Computed values

r²SCAN+rVV10 predicts that C6H3B3F9K3 (P-1, No. 2) has an electron effective mass at 18° from [101] of 12 m₀, an electron effective mass at 13° from [11−1] of 24 m₀ and an electron effective mass at 25° from [1−10] of 36 m₀.